DFT results

* Si4O5N2 on Si(001), Si dangling bond (backed by three Si, a centre of the Pb family) with P in place of the Si near the interface, 0.9 Å from interface 1 on the Si side: HISS (remark: one site in one model; not checked against measurements) passivation reaction energy (negative if exothermic) exchanging atoms with black P and Si (Fermi level at mid-gap of Si) -1.45 eV
* SiO2 on Si(001), Si dangling bond (backed by three Si, a model of the Pb1 centre) with P in place of the Si near the interface, 0.7 Å from interface 2 on the Si side: HISS (remark: one site in one model; not checked against measurements) passivation reaction energy (negative if exothermic) exchanging atoms with black P and Si (Fermi level at mid-gap of Si) -1.50 eV
* Si dangling bond (backed by three O) with P in place of the Si near the interface of SiO2 on Si0.75Ge0.25(110) strained to Si, at a depth of 4.3 Å in amorphous SiO2 from interface 2: HISS (remark: one site in one model; not checked against measurements) passivation reaction energy (negative if exothermic) exchanging atoms with black P and Si (Fermi level at mid-gap of Si0.75Ge0.25) 0.87 eV
* a Si dangling bond (backed by two Si and one Ge) with P in place of the Si near the interface of HfO2/SiO2 on Si0.75Ge0.25(001) strained to Si, 0.5 Å into the Si0.75Ge0.25 from interface 1, the upper (001) face of Si0.75Ge0.25 against SiO2: HSE06 hybrid DFT (remark: one site in one model; not checked against measurements) passivation reaction energy (negative if exothermic) exchanging atoms with black P and Si (Fermi level at mid-gap of Si0.75Ge0.25) -1.26 eV
* Si3≡Si• center with its central Si replaced by P near the interface between HfO2 and Si(001), 0.6 Å deep in Si, interface 1, top HfO2/Si(001) interface: HISS (remark: one site in one model; not checked against measurements) passivation reaction energy (negative if exothermic) exchanging atoms with black P and Si (Fermi level at mid-gap of Si) -1.40 eV
* Si dangling bond (backed by two Si and one O) with P in place of the Si near the interface of Al2O3 on Si(001), 0.6 Å deep in Si, interface 1, top Al2O3/Si(001) interface: HSE06 hybrid DFT (remark: one site in one model; not checked against measurements) passivation reaction energy (negative if exothermic) exchanging atoms with black P and Si (Fermi level at mid-gap of Si) -0.24 eV